DFT results

According to DFT-r2SCAN, Zn_i in ordered In0.25Al0.75As in P-43m, cubic (ordered phase of the alloy) has a distance from the Zn atom to its nearest neighbour, Al (charge 0) of 2.57 Å.